formula & symmetry & theory & result \\
\hline
CsHg2MnBr8 & P-1 & r²SCAN+U+rVV10 & magnetic moment 0.33 μB per atom \\
CaGaGeNSr & P2$_1$/m, no. 11 & r2SCAN meta-GGA & ratio of bulk to shear moduli (K/G) 1.49; v$_l$ 4.99 km s⁻¹; transverse wave speed c$_T$ 2.97 km s⁻¹; Debye sound velocity v$_D$ 3.29 km s⁻¹; Debye temperature (Θ$_D$) 351 K; κ$_{ph}$,min 0.78 W/m·K \\
GaSiS3 & P-31m & HSE06 hybrid DFT & calculated energy gap 2.22 eV \\
Sr3Cu2Si4 & C2/m & r2SCAN meta-GGA & Fermi-level DOS projected onto Sr 4d orbitals (per eV per Sr atom) 0.44; Fermi-level DOS projected onto Cu 3d orbitals (per eV per Cu atom) 0.15; Fermi-level DOS projected onto Si 3p orbitals (per eV per Si atom) 0.42 \\
YHf3Pd12 & P4/mmm & r2SCAN meta-GGA & Fermi-level DOS projected onto Y 4d orbitals (per eV per Y atom) 0.10; Fermi-level DOS projected onto Hf 5d orbitals (per eV per Hf atom) 0.13; Fermi-level DOS projected onto Pd 4d orbitals (per eV per Pd atom) 0.017 \\
KMg2Cd2As3 & R-3m & HSE06 hybrid DFT & calculated E$_g$ (direct) 0.88 eV; calculated energy gap including spin-orbit interaction 0.79 eV \\
K$_4$Nb$_2$S$_{11}$ & Pca2$_1$, no. 29 & r²SCAN+rVV10 & energy above the convex hull 0.0 meV/atom; E$_{coh}$ 4.09 eV per atom; volumetric mass density 2.67 g/cm³ \\
AgAl$_3$Cs$_2$F$_{12}$ & R$\bar{3}$m, no. 166 & r2SCAN meta-GGA & mean Bader effective charge Q$_B$ of Cs 0.95 e; mean Bader effective charge Q$_B$ of Ag 0.80 e; mean Bader effective charge Q$_B$ of Al 2.64 e; mean Bader effective charge Q$_B$ of F -0.89 e \\
BaGeO$_4$Sr & P2$_1$2$_1$2$_1$, no. 19 & r2SCAN meta-GGA & occupation n_5p per Ba atom 5.9; band center ε_5p − E$_{VBM}$ of occupied Ba states -10.53 eV; occupation n_4s per Ge atom 0.5; band center ε_4s − E$_{VBM}$ of occupied Ge states -5.84 eV; occupation n_4p per Ge atom 1.0; band center ε_4p − E$_{VBM}$ of occupied Ge states -3.07 eV \\
FeGeRu$_4$Zn$_2$ & P4/mmm, no. 123 & r2SCAN meta-GGA & cell volume per atom 13.2 Å³ per atom \\
BaPb$_3$Pt & I4mm, no. 107 & r2SCAN meta-GGA & V$_{zz}$(Ba) 1.72 ×10²¹ V/m²; Ba-site field-gradient asymmetry parameter 0.00; magnitude of e²qQ/h at the Ba site 9.81 MHz; highest nuclear quadrupole resonance frequency of barium 4.90 MHz \\
Na3ScBr6 & P-31c & r²SCAN+rVV10 & ΔH$_f$ -1.85 eV per atom \\
DyErO$_2$S & P3m1, no. 156 & r2SCAN meta-GGA & cell volume per atom 16.1 Å³ per atom \\
BCaPt$_3$ & P$\bar{6}$m2, no. 187 & r2SCAN meta-GGA & resistivity–mean free path product along the worst axis 26.8 ×10⁻¹⁶ Ω m² \\
C$_{11}$H$_{10}$N$_2$O$_5$S & P$\bar{1}$, no. 2 & r²SCAN+rVV10 shifted to the HSE06 gap & n (λ = 589 nm, E at 36° to c) 1.58; real part of the refractive index at 589 nm with the electric field 26° off the b axis 1.77; principal refractive index at 589 nm (49° from a) 1.80 \\
CuGa$_2$Sc$_3$ & P4/mmm, no. 123 & r2SCAN meta-GGA & occupation n_3d per Sc atom 1.9; centroid of the occupied Sc 3d PDOS (E$_F$ = 0) -1.91 eV; occupation n_3d per Cu atom 9.7; centroid of the occupied Cu 3d PDOS (E$_F$ = 0) -3.38 eV; occupation n_4s per Ga atom 1.2; centroid of the occupied Ga 4s PDOS (E$_F$ = 0) -6.63 eV \\
BaNiSb$_2$ & Fmm2, no. 42 & r²SCAN+rVV10 & width of the photon-energy range with hyperbolic dispersion 0.34 eV; ⟨ε$_2$^inter⟩ (800–2500 nm) 22 \\
Ba$_3$Ca$_{12}$Sr & P4/mmm, no. 123 & r2SCAN meta-GGA & calculated energy gap 0.00 eV \\
Au$_2$Ba$_8$PPd & P2/m, no. 10 & r2SCAN meta-GGA & ΔH$_f$ -0.63 eV per atom \\
Nb$_4$Ta$_5$Zr & P4/mmm, no. 123 & r2SCAN meta-GGA & incompressibility 172 GPa \\
CaSc$_2$Se$_4$ & P2/m, no. 10 & HSE06 hybrid DFT & calculated energy gap 1.53 eV \\
Al$_4$IrRhSr$_2$ & Amm2, no. 38 & r2SCAN meta-GGA & σ$_{abs}$/V for a small spherical nanoparticle in water at λ = 400–700 nm 30 μm²/μm³; σ$_{abs}$/V for a small spherical nanoparticle in water at λ = 700–1350 nm 6.2 μm²/μm³ \\
Cl$_3$H$_6$N$_2$Sc & P$\bar{1}$, no. 2 & r²SCAN+rVV10 & occupation n_3p per Cl atom 5.5; band center ε_3p − E$_{VBM}$ of occupied Cl states -1.11 eV \\
HLaOS & P2$_1$/m, no. 11 & r2SCAN meta-GGA & effective electron mass in the b direction 1.1 m0; electron effective mass m$_e$* at 4° from a 1.5 m0; electron effective mass m$_e$* at 4° from the (001) normal 2.2 m0 \\